Simulation summary

* Hf3S4Se2, free-standing 2D crystal: HSE electron affinity (EA) 4.79 eV